DFT results

Q: What does r2SCAN+rVV10 give for the polar Pca2₁ phase of HfO2 with 3.12 cat.% Gd and 3.12 cat.% Ta (σ = 0, one Hf30GdTaO64 SQS supercell, coherent polarization reversal with polar/spacer layer exchange) (remark: another path to the same state is lower; 4f levels left out)?
A: The V/N_cation at the transition state is 35.36 Å³ and the theoretical VBM–CBM gap (at the transition state) is 4.67 eV.

Q: What does r2SCAN give for interstitial H in amorphous In-Ga-Zn-O with an In:Ga:Zn atomic ratio of 3:2:1 (charge 0, H coordinated by Ga at 1.84 Å and In at 2.01 Å, nearest-neighbour O of H at 2.39 Å) (remark: a learned potential made the glass)?
A: The Bader charge of H is -0.41 e.

Q: What does r2SCAN + Boltzmann transport with a constant mean free path give for ZnNiLa [P-62m] (geometry optimized at the r²SCAN level) (remark: this method missed its lab check; the bands' parts of the mean Hall coefficient nearly cancel, so unequal scattering could change even its sign)?
A: The normal Hall coefficient at 295 K (low field along a, negative for n-type conduction) is -1.62 ×10⁻¹⁰ m³/C, the weak-field ordinary Hall constant at 295 K for a c-axis field (positive if hole-like) is 2.29 ×10⁻¹⁰ m³/C and the direction-averaged initial slope dρ_H/dB of the ordinary Hall resistivity at 295 K (negative if electron-like) is -0.316 ×10⁻¹⁰ m³/C.

Q: What does r2SCAN+rVV10 give for Hf0.5Zr0.5O2 (Pca2₁) ((011) film, ε_xx = ε_yy = 0%, single SQS cell (Hf16Zr16O64))?
A: The average Bader charge per Hf atom is 2.73 e, the average Bader charge per Zr atom is 2.69 e and the average Bader charge per O atom is -1.36 e.

Task: estimate the r2SCAN result for a vacant Al site on the Al/Ru-terminated (112) facet of Ru2Al3 (structure type Os2Al3) (lowest-energy termination, no surface reconstruction) (remark: not checked against measurements; this ideal face wouldn't be stable in equilibrium; uses lower magnetic states in which it wasn't relaxed).
Answer: E_f^eff at 300 °C (relative to stoichiometric bulk) 1.01 eV

Task: estimate the PBEsol result for aluminum nitride [P63mc] (B4 phase, fixed isotropic pressure 8 GPa, tensile axis [0001], all other stresses relaxed, hydrostatic state as the reference for stress and strain) (remark: not checked against measurements).
Answer: theoretical tensile strength, taken at the first true-stress peak 51.3 GPa and engineering tensile strain at peak stress 18.8 %

Q: What does r2SCAN give for Ge on W's site at the coherent twin boundary on (112) in W [Im-3m] (remark: not checked against measurements)?
A: The segregation energy at the site closest to the fault plane (negative = bound) is -0.057 eV and the E_seg at the most stable site near the fault, negative for binding is -0.451 eV.

Q: What does r2SCAN+rVV10 give for a vacuum-separated HfO2 (-111) slab containing 6 cation layers and constructed from the monoclinic structure (space group P21/c) (surface cell: 2 × 1, adsorbates: none) (remark: the same calculation in HSE06 missed its lab check; the k-mesh can miss a band edge)?
A: The ionization energy from the bulk VBM averaged over both surfaces is 7.29 eV.